{"formula": "InGaP2", "sg": "R-3m", "xc": "CHGNet 0.3.0 (machine-learned potential)", "volume [Å³ per atom]": 19.4}
{"formula": "inverse spinel magnesium orthostannate", "sg": "Imma, #74", "xc": "PBE", "volume [Å³ per atom]": 11.9}
{"formula": "CdMg5Te6", "sg": "C2", "case": "+2% uniaxial strain along [010], other dimensions held", "xc": "LDA", "CBM effective mass [m0]": 0.40}
{"formula": "W2GeSi3", "sg": "Cmmm, #65", "case": "P = 7.5 GPa", "xc": "PBEsol", "near-Fermi-level density of states (DOS, window half-width ≈ 0.4 eV) [states/eV per atom]": 0.148}
{"formula": "PtAlPb", "sg": "Imma, #74", "xc": "PET-OMat-S (machine-learned potential)", "E_f [eV per atom]": -0.32}
{"formula": "Pb2SSe", "sg": "P3m1, #156", "xc": "TASK", "mh* (harmonic average over directions) [m0]": 0.305}
{"formula": "CaLaRu2O6", "sg": "Fm-3m, #225", "case": "same cell size and shape as BaLaRu2O6", "xc": "PBEsol", "near-Fermi-level density of states (DOS, window half-width ≈ 0.2 eV) [states/eV per atom]": 0.530, "spin polarization near the Fermi level [%]": -41.38, "highest spin magnetic moment among all atomic sites [μB]": 0.944}
{"formula": "Ag2CaSiO4", "sg": "I-42m, #121", "xc": "r2SCAN", "volume [Å³ per atom]": 13.5}
{"formula": "nickel monoaluminide", "sg": "R-3m, #166", "case": "+0.8% equibiaxial strain in (0001)", "xc": "LDA", "near-Fermi-level density of states (DOS, window half-width ≈ 0.2 eV) [states/eV per atom]": 0.372, "average electron speed at the Fermi level [10⁵ m/s]": 6.655, "strain energy [meV/atom]": 1.476, "average in-plane stress (tensile positive) [GPa]": 2.524}
{"formula": "RuRhCo2", "sg": "Cm", "case": "-2% biaxial strain in the (010) plane", "xc": "PBE", "near-Fermi-level density of states (DOS, window half-width ≈ 0.2 eV) [states/eV per atom]": 1.271, "average electron speed at the Fermi level [10⁵ m/s]": 2.741, "spin polarization near the Fermi level [%]": 1.12, "highest spin magnetic moment among all atomic sites [μB]": 1.363, "strain energy [meV/atom]": 13.16, "average in-plane stress (tensile positive) [GPa]": -8.479}
{"formula": "lautite (CuAsS)", "sg": "Pnma, #62", "case": "+1% equibiaxial strain in (001)", "xc": "r2SCAN", "distance from Cu to its farthest first-shell neighbor [Å]": 2.386, "strain along the (001) plane normal [%]": -1.102}
{"formula": "WV2ReS8", "sg": "P-6m2, #187", "xc": "PBE+D3(BJ)", "unit-cell edge length a [Å]": 3.149, "cell length c [Å]": 23.25, "calculated density [g/cc]": 6.056, "nearest-neighbor distance averaged over all atoms [Å]": 2.369, "shortest W nearest-neighbour distance [Å]": 2.406, "distance from W to its farthest first-shell neighbor [Å]": 2.406}
{"formula": "CdPbO2", "case": "ultrathin sheet, biaxial strain ε∥ = +2%", "xc": "HSE03", "theoretical band gap [eV]": 2.32}
{"formula": "Cd2In2O5", "sg": "P63/mmc, #194", "xc": "PBEsol", "remark": "doubtful: it includes the strain energy of another functional's geometry", "E_f [eV per atom]": -1.30}
{"formula": "B3N2As", "sg": "P-6m2, #187", "xc": "r²SCAN+rVV10", "remark": "doubtful: the gap is so narrow that the bands may be inverted", "mh* (harmonic average over directions) [m0]": 0.075}
{"formula": "CsRbCu2Hf2N4", "sg": "I-42m, #121", "case": "+0.5% equibiaxial strain in (001)", "xc": "optB88-vdW", "strain energy [meV/atom]": 0.647, "average in-plane stress (tensile positive) [GPa]": 1.059}
{"formula": "GdMn4B4", "sg": "P42/nmc, #137", "xc": "PBE+U", "net spin moment [μB/atom]": 0.20}
{"formula": "Mg4TiSiO8", "sg": "P3m1, #156", "xc": "PET-OMat-S (machine-learned potential)", "bulk elastic modulus [GPa]": 105}
{"formula": "Cd3CS", "sg": "Pmmm, #47", "xc": "PBE", "calculated density [g/cc]": 6.117, "nearest-neighbor distance averaged over all atoms [Å]": 2.366, "unit-cell edge length a [Å]": 3.864, "b [Å]": 4.207, "cell length c [Å]": 6.369, "mean S-site bond distance (CN = 4) [Å]": 2.660}
{"formula": "Fe2W Laves phase", "xc": "r2SCAN", "net spin moment [μB/atom]": 1.63}
{"formula": "Al6C3O2", "sg": "R-3m, #166", "case": "same cell size and shape as Al6C3N2", "xc": "PBE", "theoretical band gap [eV]": 0.00}
{"formula": "WPtPd2Si4", "sg": "Pm, #6", "xc": "PET-OMat-S (machine-learned potential)", "lowest zone-center optical phonon frequency (negative if imaginary) [cm^-1]": 79.51}
{"formula": "TiTa", "sg": "P4/mmm, #123", "xc": "AM05", "volume [Å³ per atom]": 17.3}
{"formula": "HgMnSSe", "sg": "P3m1", "xc": "MACE-MPA-0 (machine-learned potential)", "remark": "not the ground state", "modulus of rigidity (Hill average) [GPa]": 10.40, "Young's modulus (Voigt–Reuss–Hill average) [GPa]": 28.91, "elastic stiffness coefficient c11 [GPa]": 55.88, "elastic stiffness coefficient c12 [GPa]": 38.50, "elastic stiffness coefficient c13 [GPa]": 32.47, "elastic stiffness coefficient c33 [GPa]": 74.46}